First-principles data

At the r2SCAN+rVV10 level, Ni(CO)4-adsorbed α-cristobalite SiO2 (101) surface, 4.9 single silanol groups/nm² (molecular adsorbate, areal density 0.61 nm⁻²) (remark: this method missed its lab check) shows an adsorption energy (negative if bound) of -0.50 eV.
At the ωB97X-D3(BJ) level, gaseous Ru(CO)2(PF3)⁺ (doublet, cation of: dicarbonyl(trifluorophosphine)ruthenium) shows a Hirshfeld atomic charge of Ru of 0.45 e, a charge per CO ligand (Hirshfeld) of 0.14 e, a net Hirshfeld charge of the PF3 fragment of 0.28 e, a Hirshfeld spin population ρ_spin(Ru) of 0.97, a Hirshfeld α − β electron population per carbonyl ligand of 0.01 and a Hirshfeld spin population on the trifluorophosphine ligand of 0.02.
At the r2SCAN meta-GGA level, an O atom (bonded to 3 In; 2.95 Å from the defect) at interstitial H (charge +1; as a hydroxyl; nearest metals Ga at 2.5 Å, In at 2.7 Å, Ga at 2.9 Å, Ga at 3.2 Å and In at 3.2 Å) in indium gallium oxide (amorphous, 3 In per 1 Ga) (remark: not checked against measurements; a learned potential made the glass; without the cell's charged background, about 0.2 eV higher per unit of positive charge; with the core hole its sign may differ) shows an initial-state ΔBE(O 1s) vs. the O mean in the defect-free film of 0.32 eV and an initial-state O 1s core-level binding energy shift relative to the same atom in the defect-free structure of 0.16 eV.
At the r2SCAN+rVV10 level, a free-standing GeO2(001) thin film (rutile, P42/mnm, 10 cation layers) (adsorbate-free) (remark: not checked against measurements) shows an E_surf (mean of both faces) of 2.56 J/m², a formation energy from the bulk rutile polymorph (P42/mnm) of 620.5 meV per cation and a vacuum-level difference ΔE_vac between the two sides (absolute value) of 0.01 eV.
At the PBEsol ΔSCF on r2SCAN geometries level, a zinc atom occupying a tin lattice site (Zn_Sn) in rutile SnO2 (charge -2, atom: Sn with 6 O at 2.01 to 2.10 Å, 3.1 Å from the defect) (remark: such values missed their lab check, which had only other elements) shows a ΔE_B(Sn 3d) relative to the perfect crystal of -0.92 eV.
According to r2SCAN on r2SCAN+rVV10 geometries, a C atom (in C5HF6O2; bonded to 3 F and C; one of 2 alike) of reacted hexafluoroacetylacetone (enol) (split into C5HF6O2 (on In and Zn) and H (on O)) on clean surface of InGaZnO4 in the amorphous phase (surface concentration Γ = 0.86 nm⁻²) (remark: one small patch, and a learned potential made the glass; other products may be lower; less sure, as electrons probably drifted into a level that the hole pulls down) has a final-state partial charge on C from Bader analysis, including the charge of the core hole of 0.93 e and a number of electrons gained by the adsorbate on core-hole formation from Bader analysis, which overestimates the charge transfer of 0.18.
According to rev-vdW-DF2, the reaction MoO2(acac)2* → MoO(acac)2* + O* on Mo(110) precovered with 9.1 H per nm² (1.75 nm² cell, acac: acetylacetonate) (remark: this method missed its lab check on clean surfaces' barriers; the barrier may be too high, as the path starts above the reactants' lowest state; only an estimate, as no saddle converged) has a forward activation barrier from the adsorbed reactant of 0.65 eV and a transition-state level on the energy profile, with the gas-phase reactant as zero of -4.95 eV.
At the ωB97M-V//ωB97X-D3(BJ) level, the gas-phase dissociation Hf(NH2)(NMe2)3⁺ → Hf(NH2)(NMe2)2 + NMe2⁺ (remark: not checked against measurements; a ground state's spin is unsure; the ion is taken intact, though it has a lower isomer) shows an E_diss at 0 K of 5.92 eV.
According to optB88-vdW//rev-vdW-DF2, the reaction cyclo[C(CHC)CHCCHCHCH]* → cyclo[C(CHC)CCCHCHCH]* + H* on Ru(0001) (remark: the same calculation in rev-vdW-DF2 missed its lab check) has a forward activation barrier from the adsorbed reactant of 0.78 eV.
At the PBEsol + dilute-defect thermodynamics with r2SCAN vibrations level, an aluminum vacancy (V_Al) in Pd2Al3 (space group P-3m1) (site symmetry -3m., multiplicity 1) (remark: the same calculation in r2SCAN missed its lab check on diffusion in compounds) shows a log10 of the equilibrium defect concentration per lattice site at 400 °C in the stoichiometric crystal of -15.6, a log₁₀ of the thermal-equilibrium defect concentration per lattice site at 400 °C for an 0.2 at.% Al excess of -16.0 and a log₁₀ of the thermal-equilibrium defect concentration per lattice site at 400 °C for an 0.2 at.% Pd excess of -15.2.
At the HSE06 + transition-state theory with r2SCAN prefactors level, oxygen vacancy in 3:1:1 amorphous In-Ga-Zn oxide (In:Ga:Zn cation ratio) (model 3 (168 atoms/cell)) (remark: a learned potential made the glass; not checked against measurements; the highest saddle's energy is only estimated) shows a log₁₀(D / cm² s⁻¹) in charge state +2 at 100 °C of -19.7, a log₁₀(D / cm² s⁻¹) in charge state +2 at 200 °C of -15.7, a log₁₀(D / cm² s⁻¹) in charge state +2 at 300 °C of -13.1 and a log₁₀(D / cm² s⁻¹) in charge state +2 at 400 °C of -11.4.
At the PBE0-D3(BJ)//ωB97X-D3(BJ) level, the gas-phase DI process e⁻ + BH3(CO) → 2e⁻ + BH3⁺ + CO (remark: not checked against measurements) shows a thermochemical onset at 0 K of 13.17 eV.
According to r2SCAN+rVV10, the reaction O-H* + AlMe2(OiPr) → O-AlMe2* + iPrOH (AlMe2(OiPr) = isopropoxodimethylaluminium) at a full inhibitor layer of (dimethylamino)trimethylsilane (bound by SiMe3(NMe2) + H* → SiC3H9* + C2H7N; 2.7 per nm²), less one molecule per cell, on amorphous Al2O3 surface bearing 7.2 OH groups per nm² (1.11 nm² periodic slab model) (remark: one patch of a glass that a learned potential made; the slab has a lower form) has a q_B(reacting Al, TS) from Bader charge analysis of 2.47 e.
According to HISS, near-interface H interstitial in the m-HfO2(001)/a-SiO2 stack (4.7 Å into the monoclinic HfO2 from interface 1, bonded to 1 O at charge +1, bonded to 3 Hf at charge -1, Fermi level at the VBM of monoclinic HfO2, against H2 molecules) (remark: one site in one model; not checked against measurements) has an E^f (q = +1) of -3.26 eV and an E^f (q = -1) of 6.14 eV.
According to ωB97M-V/SMD//B3LYP-D4, the third transition state in the aqueous cleavage of the Si-N bond of Si(OH)3-NH2 (a cluster model of silicon nitride) by OH⁻ with N(CH3)4⁺ (3 further explicit waters, etchant at 1 mol/L, its parts already together, associative path; at this point: H transfer) has a Si-N Wiberg bond order (bond to the leaving group) of 0.36, an IAO partial charge of the central Si of 1.83 e and an intrinsic atomic orbital (IAO) charge of the departing nitrogen of -0.76 e.
According to transition-state theory on rev-vdW-DF2//r2SCAN+rVV10 (no better than guessing on published processes), the initial uptake of MoO2Cl2 after the inhibitor CF3COOH (100 Pa; a full layer wherever it stays) on bare Mo(110) against amorphous Si3N4 having 4.3 NH2 and 4.3 NH sites per nm² (precursor pressure of 10 Pa) (remark: this method missed its lab check on sticking probabilities; first steps on ideal surfaces, not a film's selectivity; one patch of a glass that a learned potential made; the limits are for a further step that takes 1 s or no time; the slab has a lower form; this approach missed its lab check on selectivity; uptake on Mo(110) is rough; uptake on Si3N4 may be too high) has a lower limit of log_10[R_uptake(Mo(110))/R_uptake(Si3N4)] at 250 °C of 4.1, a lower limit of log_10[R_uptake(Mo(110))/R_uptake(Si3N4)] at 400 °C of 0.1, an upper bound on log10 of the uptake-rate ratio, Mo(110) to Si3N4, at 250 °C of 12.0 and an upper bound on log10 of the uptake-rate ratio, Mo(110) to Si3N4, at 400 °C of 10.3.